r²SCAN run on PdAuIn2 in P-3m1 finished: plasma frequency = 7.53 eV, rms Fermi velocity = 10.9 ×10⁵ m/s, resistivity times mean free path = 9.97 ×10⁻¹⁶ Ω m², lowest plasma frequency = 5.70 eV, highest plasma frequency = 8.30 eV, resistivity times mean free path along best axis = 8.30 ×10⁻¹⁶ Ω m²
r²SCAN run on ordered Hf₀.₇₅Ti₀.₂₅N in R-3m, no. 166 finished: plasma frequency = 7.00 eV, rms Fermi velocity = 8.03 ×10⁵ m/s, resistivity times mean free path = 8.46 ×10⁻¹⁶ Ω m², lowest plasma frequency = 6.59 eV, highest plasma frequency = 7.19 eV, resistivity times mean free path along best axis = 7.94 ×10⁻¹⁶ Ω m²
r²SCAN run on Y3MgPt8 in R3m finished: plasma frequency = 3.31 eV, rms Fermi velocity = 4.26 ×10⁵ m/s, resistivity times mean free path = 19.9 ×10⁻¹⁶ Ω m², lowest plasma frequency = 3.29 eV, highest plasma frequency = 3.36 eV, resistivity times mean free path along best axis = 19.5 ×10⁻¹⁶ Ω m²
r2SCAN+rVV10 run on NiSe in R-3m, no. 166 finished: plasma frequency = 4.66 eV, rms Fermi velocity = 4.46 ×10⁵ m/s, resistivity times mean free path = 10.6 ×10⁻¹⁶ Ω m², lowest plasma frequency = 2.78 eV, highest plasma frequency = 5.36 eV, resistivity times mean free path along best axis = 8.41 ×10⁻¹⁶ Ω m²
r²SCAN run on Zr5Sb in C2/m finished: plasma frequency = 3.07 eV, rms Fermi velocity = 2.92 ×10⁵ m/s, resistivity times mean free path = 16.5 ×10⁻¹⁶ Ω m², lowest plasma frequency = 2.78 eV, highest plasma frequency = 3.43 eV, resistivity times mean free path along best axis = 12.9 ×10⁻¹⁶ Ω m²
r²SCAN run on CoLa₄Zn in F-43m, no. 216 finished: plasma frequency = 1.37 eV, rms Fermi velocity = 1.54 ×10⁵ m/s, resistivity times mean free path = 43.5 ×10⁻¹⁶ Ω m²
r²SCAN run on Ce₂N₆TaU in P2₁/c, no. 14 finished: plasma frequency = 0.48 eV, rms Fermi velocity = 0.51 ×10⁵ m/s, resistivity times mean free path = 119 ×10⁻¹⁶ Ω m², lowest plasma frequency = 0.39 eV, highest plasma frequency = 0.54 eV, resistivity times mean free path along best axis = 99.3 ×10⁻¹⁶ Ω m²
r²SCAN run on CrPTa in P-62m, no. 189 finished: plasma frequency = 1.90 eV, rms Fermi velocity = 2.00 ×10⁵ m/s, resistivity times mean free path = 29.0 ×10⁻¹⁶ Ω m², lowest plasma frequency = 1.69 eV, highest plasma frequency = 2.27 eV, resistivity times mean free path along best axis = 21.2 ×10⁻¹⁶ Ω m²
r2SCAN+rVV10 run on Pd₃RhTe₈ in C2/m, no. 12 finished: plasma frequency = 3.79 eV, rms Fermi velocity = 6.48 ×10⁵ m/s, resistivity times mean free path = 24.6 ×10⁻¹⁶ Ω m², lowest plasma frequency = 3.17 eV, highest plasma frequency = 4.24 eV, resistivity times mean free path along best axis = 20.9 ×10⁻¹⁶ Ω m²
r²SCAN run on Cr₄N in I4₁md, no. 109 finished: plasma frequency = 2.58 eV, rms Fermi velocity = 2.68 ×10⁵ m/s, resistivity times mean free path = 21.7 ×10⁻¹⁶ Ω m², lowest plasma frequency = 1.70 eV, highest plasma frequency = 2.92 eV, resistivity times mean free path along best axis = 17.7 ×10⁻¹⁶ Ω m²
r²SCAN run on Cr₂Si₆V in C222, no. 21 finished: plasma frequency = 1.81 eV, rms Fermi velocity = 2.54 ×10⁵ m/s, resistivity times mean free path = 43.9 ×10⁻¹⁶ Ω m², lowest plasma frequency = 1.31 eV, highest plasma frequency = 2.46 eV, resistivity times mean free path along best axis = 28.8 ×10⁻¹⁶ Ω m²
r²SCAN run on Mg4Pd7Si6 in Im-3m finished: plasma frequency = 2.46 eV, rms Fermi velocity = 4.38 ×10⁵ m/s, resistivity times mean free path = 37.5 ×10⁻¹⁶ Ω m²
r²SCAN run on Ga₃IrY₂ in P6₃/mmc, no. 194 finished: plasma frequency = 2.04 eV, rms Fermi velocity = 3.58 ×10⁵ m/s, resistivity times mean free path = 45.3 ×10⁻¹⁶ Ω m², lowest plasma frequency = 1.86 eV, highest plasma frequency = 2.35 eV, resistivity times mean free path along best axis = 38.7 ×10⁻¹⁶ Ω m²
r2SCAN+rVV10 run on Ba₆FGa₂N in Fm-3m, no. 225 finished: plasma frequency = 2.28 eV, rms Fermi velocity = 3.31 ×10⁵ m/s, resistivity times mean free path = 33.5 ×10⁻¹⁶ Ω m², spin polarisation of current = -67 %
r²SCAN run on LaMg₄Sc₅ in P4/mmm, no. 123 finished: plasma frequency = 2.94 eV, rms Fermi velocity = 3.21 ×10⁵ m/s, resistivity times mean free path = 20.0 ×10⁻¹⁶ Ω m², lowest plasma frequency = 1.59 eV, highest plasma frequency = 3.42 eV, resistivity times mean free path along best axis = 15.0 ×10⁻¹⁶ Ω m²
r²SCAN run on Co₂PtY₃ in P4/mmm, no. 123 finished: plasma frequency = 4.58 eV, rms Fermi velocity = 6.51 ×10⁵ m/s, resistivity times mean free path = 16.2 ×10⁻¹⁶ Ω m², lowest plasma frequency = 4.22 eV, highest plasma frequency = 4.76 eV, resistivity times mean free path along best axis = 14.6 ×10⁻¹⁶ Ω m²